r²SCAN predicts that germanium substituting for silicon (site 5 of 5) in C8 Si5 Ti3 [Cm] (substitution level 1/10) has a lattice constant a of 21.33 Å, a lattice constant b of 3.177 Å, a lattice constant c of 5.596 Å, a mean distance from the doped site to its 4 nearest neighbours of 1.971 Å and a change in volume per atom of 1.029 %. r²SCAN gives Al4 Ir1 Ni2 Pt1 [Cm] a lattice constant a of 5.746 Å, a lattice constant b of 5.745 Å and a lattice constant c of 6.917 Å.